Simulation summary

crystal & space group & system & method & result \\
\hline
MgZnS2 & Pna2_1 & - & DD-r²SCANH with spin-orbit coupling & DD-r2SCANH minimum direct gap minus fundamental gap 0.00 eV \\
Cd3SeS2 & Cmc2_1 & temperature: 600, bands: hse06, carriers: electrons, doping: 19 & AMSET without the carriers' screening of phonons (r²SCAN's bands fitted to HSE06's, with spin-orbit coupling) & Seebeck coefficient calculated with AMSET at 600 K and an electron concentration of 10¹⁹ cm⁻³ -167 uV/K; n-type PF_max at 600 K calculated with AMSET 3.5 μW/(cm K²); peak n-type thermoelectric power factor S²σ at 600 K along the most favorable axis, from AMSET 3.7 μW/(cm K²); best-to-worst-axis S²σ ratio at 600 K from AMSET, at the electron concentration that maximizes the best-axis S²σ 1.1; peak n-type ZT at 600 K with an assumed lattice thermal conductivity 0.18 \\